Fe6BGe2 (space group P-62m), neutral Fe-on-Ge antisite, 27-atom cell by r²SCAN → density of electronic states g(E) within roughly 0.4 eV on either side of the Fermi level 0.502 states/eV per atom, spin polarisation in the vicinity of the Fermi level -53.17 %, net spin magnetisation per cell 44.98 μ_B, largest atomic spin magnetic moment 2.816 μ_B
MgCu8In3 (space group Cm, no. 8), In-site Zn (next to 12 Cu, 1 In and 3 Mg), substituted fraction x = 1/9 by GGA-PBEsol → density of electronic states g(E) within roughly 0.4 eV on either side of the Fermi level 0.364 states/eV per atom
In7AlAs8 (space group I-4m2), neutral In vacancy (site 1 of 3), 32-atom cell, from the pure elements by GGA-PBEsol → defect formation energy 3.21 eV
Mg3ZnO4 (space group Cm), (010) surface, 8.2 Å film by r2SCAN+D3(BJ) → theoretical lowest direct bandgap 3.101 eV